Computed values

DD-PBE0 on HSE06 geometries predicts that the Y$_{Hf}$–La$_{Zr}$ center in HfZrO$_4$ (HZO) (Pc, No. 7) (polar orthorhombic phase, Hf and Zr in alternate (001) planes, charge -1, spin 1/2, about C1 symmetry, nucleus: O with 1 O at 2.08 Å, 2 Hf at 2.19 to 2.34 Å and 2 Zr at 2.21 to 2.27 Å, 2.08 Å from the atom with the most spin) (remark: this charge is never the stable one) has an isotropic ¹⁷O hyperfine coupling a of -66.3 MHz, an axial ¹⁷O hyperfine coupling b (A∥ = a + 2b) of -64.2 MHz, a quadrupole coupling eQVzz/h of ¹⁷O of -6.26 MHz and a net spin on the atom (in its Voronoi cell) of 0.393 electrons.
harmonic transition-state theory on RPBE//rev-vdW-DF2 predicts that the reaction SiIOCH(CH2N(CH3)2)(CH3)* → SiOCH(CH2N(CH3)2)(CH3)* + I* on Ni/Si-terminated NiSi(010) (axes b < a < c) has a log10 of the forward rate constant in s⁻¹ (200 °C) of 9.9, a log10 of the forward rate constant in s⁻¹ (300 °C) of 10.4, a log10 of the forward rate constant in s⁻¹ (400 °C) of 10.8 and a log10 of the backward rate constant in s⁻¹ (300 °C, per site at unit coverages) of 7.1.
r2SCAN meta-GGA predicts that an O atom (neighbours In at 2.03 Å (which has 5 O), In at 2.08 Å (4 O), In at 2.16 Å (6 O); 3.38 Å from the defect) at an O vacancy holding one H (charge 0; as H on metal; the missing O was bonded to 3 In; nearest metals In at 2.1 Å, In at 2.1 Å, In at 2.2 Å, In at 3.1 Å and Zn at 3.5 Å) in amorphous In-Zn-O with In:Zn = 5:1 (remark: not checked against measurements; a learned potential made the glass; the structure isn't a minimum in HSE06; it may ionize in a larger cell; this form is never the stable one in HSE06) has an isotropic ¹⁷O hyperfine coupling of -56.7 MHz, a principal ¹⁷O hyperfine value (smallest in size) of -36.5 MHz, a principal ¹⁷O hyperfine value (middle in size) of -37.2 MHz and a principal ¹⁷O hyperfine value (largest in size) of -96.5 MHz.
ωB97X-D3(BJ) predicts that the transition state of the gas-phase ligand exchange TiH(CH3)Cp2 + SiH4 → TiH2Cp2 + SiH3CH3 (singlet PES) has a Si-C distance (forming bond) of 2.13 Å and a Si-C Mayer bond order (forming bond) of 0.62.
HSE06 on r²SCAN geometries predicts that a Zn atom (bonded to 5 O; 3.89 Å from the defect) at an O vacancy holding one H (charge +1; as H on metal; the missing O was bonded to 4 Zn; nearest metals Zn at 1.9 Å, Zn at 2.0 Å, Zn at 2.2 Å, Zn at 2.3 Å and Zn at 2.7 Å) in amorphous In-Zn-O with In:Zn = 1:5 (remark: such values missed their lab check; a learned potential made the glass) has a quadrupole coupling C_Q of ⁶⁷Zn of 10.3 MHz.
ωB97X-D3(BJ) gives the gas-phase oxidative addition IrCp + NH3 → IrH(NH2)Cp a Hirshfeld charge on the Ir in the product of 0.10 e.
r2SCAN meta-GGA gives the Si$_{Y}$–N$_{O}$ center in cubic yttria (charge 0, on the Y site with 6 O at 2.25 to 2.33 Å, atom: O with 1 Si at 1.73 Å and 3 Y at 2.43 to 2.47 Å, 1.7 Å from the defect) a Bader charge of O (ground state) of -1.59 e and a change in the Bader charge of O (from the perfect crystal) of -0.12 e.
r2SCAN meta-GGA predicts that interstitial B in BN (F-43m) (charge 0, C2v symmetry, local vibrational mode: the 3rd highest of 3) (remark: may lie within the host's longitudinal optical band) has a share of the mode's kinetic energy (on the defect's B) of 0.44, a share of the mode's kinetic energy (on a B 1.54 Å from the defect's B) of 0.26, a share of the mode's kinetic energy (on a B 1.55 Å from the defect's B) of 0.23 and an angle of the motion from a ⟨110⟩ direction (for the defect's B) of 0 degrees.
BEEF-vdW on rev-vdW-DF2 geometries gives an ordered monolayer of C6H6O (R-OH → RO* + H*, R = phenyl, H* on a surface anion) on clean anatase TiO$_2$(101) surface (molecules packed at 3.45 per nm², 2 to a cell) (remark: this kind of calculation missed its lab check; such changes were mostly too negative) a change in work function on coating (the step in the vacuum level, with no band bending) of -1.08 eV.
DD-PBE0 on HSE06 geometries predicts that the V$_{N}$–Zr$_{Al}$ center in AlN (aluminum nitride) (charge +1, spin 1/2, about Cs symmetry, nucleus: Al with 3 N at 1.86 to 1.90 Å, 2.91 Å from the atom with the most spin) (remark: the isotropic part lacks core polarization) has an isotropic ²⁷Al hyperfine coupling a of 108 MHz and an axial ²⁷Al hyperfine coupling b (A∥ = a + 2b) of 14.3 MHz.
LAK on r²SCAN geometries gives a Zn atom (bonded to 4 O; 3.57 Å from the defect) at an O vacancy holding one H (charge -1; as H on metal; the missing O was bonded to 3 Ga; nearest metals Ga at 1.5 Å, Ga at 1.7 Å, Ga at 2.1 Å, Zn at 3.6 Å and Ga at 3.6 Å) in amorphous Ga-Zn-O with Ga:Zn = 2:1 (remark: such values missed their lab check; a learned potential made the glass; metals trap two of the electrons) a quadrupole coupling C_Q of ⁶⁷Zn of 17.5 MHz.
r²SCAN+rVV10 predicts that the band of the C-C stretch of CH bonded to two C and Ru (mixed with the bend of CH bonded to two C and Ru; the higher in wavenumber of 2 such; 2 modes per cell) at the reacting site after the step RuCp2 → Ru(C5H5)* + C5H5* on (2×2)-O/Ir(111), 0.25 ML in fcc hollow sites (cell area 1.0 nm²) (remark: such values missed their lab check in r2SCAN+rVV10; the product may have lower forms) has a harmonic wavenumber (intensity-weighted mean) of 1372 cm-1 and a harmonic wavenumber with D in place of H of 1344 cm-1.
r2SCAN meta-GGA gives diffusion of the Si self-interstitial along the (114)[1-10] symmetric tilt grain boundary in C11b MoSi2 (remark: not checked against measurements) a segregation energy from the same defect in bulk MoSi2 (negative if bound) of -3.12 eV.
HSE06 hybrid DFT gives the H$_{i}$–Ag$_{Zn}$ center in ZnO (zinc oxide) (most stable geometry for each charge state) (remark: not checked against measurements) a relaxation volume (charge 0) of 12.9 Å³, a slope of the formation energy with tensile biaxial strain in the (001) plane (charge 0) of -121 meV/%, a slope of the formation energy with tensile strain under uniaxial stress along [100] (charge 0, minimum over orientations) of -35 meV/% and a slope of the formation energy with tensile strain under uniaxial stress along [100] (charge 0, maximum over orientations) of -33 meV/%.
HSE06 on r²SCAN geometries predicts that an In atom (bonded to 5 O at 2.05 to 2.23 Å) in amorphous form of In$_2$O$_3$ (pristine structure from quench run 7) (remark: such values missed their lab check, which had only other elements; a learned potential made the glass) has a quadrupole coupling C_Q of ¹¹⁵In of 318 MHz.
TASK predicts that a V_O–N complex near the SiO$_2$/polar GaN interface (0.7 Å from the Ga-face GaN (0001) interface (interface 1) into the amorphous SiO$_2$) (remark: one site in one model; shallow levels aren't counted) has a stable charge with the Fermi level at the VBM of GaN of 0.00 e and a stable charge with the Fermi level at the CBM of GaN of -1 e.
HSE06 hybrid DFT predicts that Pd$_{i}$ in Si (silicon) (charge-neutral) (remark: rough, as an atom is too loosely held to be harmonic) has a stretching force constant between Pd and Si (the 4 nearest Si) of 4.1 eV/Å² and a stretching force constant between Pd and Si (the 5th to 10th nearest Si) of 1.0 eV/Å².
RPBE gives GB diffusion of Zr in the Σ5 (310)[001] symmetric tilt GB of fcc Cu (remark: the same calculation in r2SCAN missed its lab check; may depend on the cell's width) an activation energy including any defect formation (along [001]) of 1.95 eV, an activation energy in the easiest direction minus the bulk's of 0.57 eV and an activation energy in the easiest direction minus the bulk's, plus the segregation energy of -0.83 eV.
transition-state theory with Eckart tunneling on PW6B95-D3(BJ)//ωB97X-D3(BJ) gives the gas-phase reaction BF(CH$_3$)$_2$ + HF → BF$_2$CH$_3$ + CH$_4$ (remark: the same calculation in ωB97M-V missed its lab check on rates) a log10 of the rate constant in cm³ molecule⁻¹ s⁻¹ (100 °C, high-pressure limit) of -25.6, a log10 of the rate constant in cm³ molecule⁻¹ s⁻¹ (200 °C, high-pressure limit) of -22.9, a log10 of the rate constant in cm³ molecule⁻¹ s⁻¹ (300 °C, high-pressure limit) of -21.2 and a log10 of the rate constant in cm³ molecule⁻¹ s⁻¹ (400 °C, high-pressure limit) of -19.9.
PBEsol on HSE06 geometries gives the W$_{Hf}$–C$_{O}$ center in monoclinic hafnia (P2$_1$/c, No. 14) (q = -2, S = 1, 4-coordinate O site, mean O–Hf distance 2.20 Å, near-C1 symmetry) a net spin on all the C atoms of 0.11 electrons, a net spin on all the Hf atoms of 0.26 electrons, a net spin on all the O atoms of 0.43 electrons and a net spin on all the W atoms of 1.19 electrons.
HSE06 hybrid DFT predicts that V$_{O}$ in cubic cerium dioxide (spin state with total moment 0 μB for defect charge +2 and 1 μB for defect charge +1) (remark: such values missed their lab check) has an emission width at 0 K (hole capture at charge +1) of 0.52 eV.
r²SCAN+rVV10 predicts that the reaction Hf-O + NH3 → Hf-NH2 + H-O of one molecule with one Hf-O bond in amorphous Hf$_2$Si$_2$O$_5$N$_2$ network (at one 1.89 Å bond picked as typical, with the attacked Hf bonded to 3 O and 2 N, and the leaving O to 1 Si and 1 Hf at an angle of 157° to the bond, with the molecule beside it, before it reacts) (remark: a learned potential made the glass) has a distance from the attacked Hf to the leaving O of 1.89 Å, a distance from the attacked Hf to the molecule's N of 2.39 Å, a distance from the molecule's N to the transferred H of 1.03 Å and a distance from the leaving O to the transferred H of 2.66 Å.
ωB97M-V//r²SCAN+rVV10 predicts that the reaction SiF4(g) → SiF3* + F* (dissociative adsorption) at two neighbouring top atoms (bare Si and bare Si) on otherwise H-covered 4H-SiC(0001) (0.98 nm² cell) (remark: not checked against measurements; its electronic state is in doubt) has a reaction energy (from the separated reactants to the product) of -3.30 eV.
rev-vdW-DF2 predicts that a bilayer of GaSe-type Ga2SSe (Se-Ga-Ga-S from the bottom) on GaS midway between AbbA BccB and AbbA CaaC stacking (atomic planes listed from the bottom, A/B/C for anions, layers strained to share one in-plane unit cell) (remark: not checked against measurements; sensitive to the choice of valence shells) has an energy relative to AbbA BccB stacking of 11.20 meV per unit cell and an interlayer spacing between the facing atomic planes of 3.300 Å.
DFT (PBEsol) gives boundary diffusion of the substitutional-Si/Ni-site-vacancy pair along the Σ3 (112) symmetric tilt boundary with [1$\bar{1}$0] tilt axis in CsCl-type NiAl (remark: not checked against measurements; the defect's lowest form includes an antisite, and might come apart) a segregation energy from the same defect in bulk NiAl (negative if bound) of -0.71 eV.
RPBE+D4 predicts that Mn-for-Cu substitution at the Al-terminated θ-CuAl$_2$(001) ∥ 2L graphene CSL interface (1.08 nm² per solute atom, 3:20 coincidence of surface unit cells, 15° in-plane rotation, strain in graphene of 3.5% and -0.4%) (remark: not checked against measurements; an idealized interface, with no sites tried inside the graphene; its dispersion energy is unsure; its electronic state is unsure) has a segregation energy from a substitutional site in bulk CuAl2 (negative if bound) (most stable site) of 0.06 eV.
HSE06 hybrid DFT gives the Zn$_{Ga}$–Ge$_{Ga}$ center in β-gallium(III) oxide (C2/m, No. 12) (charge +1, spin 1/2, on the Ga site with 4 O at a mean 1.84 Å and the Ga site with 4 O at a mean 1.84 Å, about C1 symmetry, nucleus: Ga with 6 O at 1.93 to 2.07 Å, 2.03 Å from the atom with the most spin) (remark: the sign means little, as η is near 1) a quadrupole coupling eQVzz/h of ⁶⁹Ga of 11.1 MHz and a field-gradient asymmetry η of 0.93.
r2SCAN meta-GGA predicts that InAs (indium arsenide) (F$\bar{4}$3m, No. 216) (relaxed shear on the (111) plane in the [11$\bar{2}$] direction at a fixed hydrostatic pressure of −2 GPa, stress and strain measured from equilibrium at that pressure) (remark: not checked against measurements) has an ideal shear strength (first peak of the true stress) of 4.20 GPa and an engineering shear strain at the peak stress of 38.5 %.
rev-vdW-DF2 predicts that Pd at the coincidence interface of Cu(111) with two sheets of graphene (0.66 nm² per solute atom, 12:13 coincidence of surface unit cells, 16.1° in-plane rotation, strain in graphene of -1.5% and -1.5%) (remark: not checked against measurements; an idealized interface, with no sites tried inside the graphene) has a segregation energy from a substitutional site in bulk Cu (negative if bound) (most stable site) of -0.13 eV.
ωB97X-D3(BJ) gives the TS of the protolysis Ta(NH$_2$)I$_4$(g) + NH$_3$(g) → Ta(NH$_2$)$_2$I$_3$(g) + HI(g) (singlet PES, step 2/2) a magnitude of the imaginary frequency of 618 cm-1 and a total Hirshfeld charge on the first reactant's atoms of -0.05 e.
harmonic transition-state theory on RPBE//rev-vdW-DF2 predicts that the reaction Rh(acac)(CO)2* + O* → Rh(CH3C(O)CHC(CH2)O)(CO)2* + OH* on Rh(100) (acac: acetylacetonate) has a log10 of the forward rate constant in s⁻¹ (200 °C, per site at unit coverages) of 2.6, a log10 of the forward rate constant in s⁻¹ (300 °C, per site at unit coverages) of 4.3, a log10 of the forward rate constant in s⁻¹ (400 °C, per site at unit coverages) of 5.5 and a log10 of the backward rate constant in s⁻¹ (300 °C, per site at unit coverages) of 3.6.
r2SCAN meta-GGA predicts that an O atom (neighbours Ga at 1.81 Å (which has 4 O), Zn at 1.94 Å (4 O), Zn at 2.02 Å (4 O), Zn at 2.21 Å (4 O)) in amorphous Ga-Zn-O with Ga:Zn = 1:2 (pristine structure from quench run 4) (remark: not checked against measurements; a learned potential made the glass) has an initial-state O 1s binding-energy shift (relative to its element's mean in the defect-free film) of 0.11 eV.